binary-encounter-Bethe (BEB) theory on Hartree-Fock orbitals with an ωB97M-V threshold run on gaseous Ge(NH2)4, name: tetraaminogermane (remark: not checked against measurements) finished: Maxwell-averaged electron ionisation rate coefficient ⟨σv⟩ at T_e = 2 eV = 4e-16 m³/s, Maxwell-averaged electron ionisation rate coefficient ⟨σv⟩ at T_e = 3 eV = 2.9e-15 m³/s, Maxwell-averaged electron ionisation rate coefficient ⟨σv⟩ at T_e = 5 eV = 1.8e-14 m³/s, Maxwell-averaged electron ionisation rate coefficient ⟨σv⟩ at T_e = 10 eV = 9.1e-14 m³/s